With r2SCAN, we obtain for the monoclinic Hf$_6$C$_5$(10$\bar{1}$) surface (#12) a specific surface energy of 2.01 J/m².
With PBEsol, we obtain for the orthorhombic Ca$_3$LaGe$_2$(011) surface (#26) a specific surface energy of 0.78 J/m².
With PBEsol, we obtain for the tetragonal Ba$_3$Lu$_2$O$_6$(102) surface (#139) a specific surface energy of 0.75 J/m².
With r2SCAN, we obtain for the rhombohedral Co$_4$Ga$_3$Ge(01$\bar{1}$2) surface (#146) a specific surface energy of 1.71 J/m².
With r2SCAN, we obtain for a (110)-oriented surface of C5A3 (Ca$_5$Al$_6$O$_{14}$) a specific surface energy of 1.29 J/m².
With r2SCAN, we obtain for the tetragonal CaCo$_2$P$_2$(102) surface (#139) a specific surface energy of 1.29 J/m².
Calculations on the rhombohedral Zr$_2$NiAl$_3$(0001) surface (#166) (spin polarization neglected) with PBEsol yield a specific surface energy of 2.08 J/m².
Calculations on the orthorhombic RuIr$_2$(031) surface (#71) with r2SCAN yield a specific surface energy of 2.63 J/m².
With r²SCAN+rVV10, we obtain for the orthorhombic In$_5$As$_3$S$_3$(110) surface (#25) a specific surface energy of 0.69 J/m².
Calculations on the (10-17) surface of NaInCl3 (R3) with r2SCAN (remark: perhaps lowered by a distortion) yield a specific surface energy of 0.14 J/m².
Calculations on the monoclinic Zn$_5$In$_2$S$_8$(10$\bar{1}$) surface (#3) with r2SCAN yield a specific surface energy of 0.60 J/m².
Calculations on the monoclinic Sc$_5$HfC$_4$(401) surface (#12) with r2SCAN yield a specific surface energy of 1.53 J/m².
With r²SCAN+rVV10, we obtain for the tetragonal ordered MgTe$_{0.8}$S$_{0.2}$(100) surface (#119) a specific surface energy of 0.49 J/m².
With r²SCAN+rVV10, we obtain for a (221)-oriented surface of sinoite (Si$_2$ON$_2$) (remark: may be polar) a specific surface energy of 2.77 J/m².
With r2SCAN, we obtain for the tetragonal MnGaAl$_2$(101) surface (#136) a specific surface energy of 1.41 J/m².
Calculations on the tetragonal Mg$_7$Pt$_2$Au$_2$(112) surface (#139) with r2SCAN yield a specific surface energy of 0.98 J/m².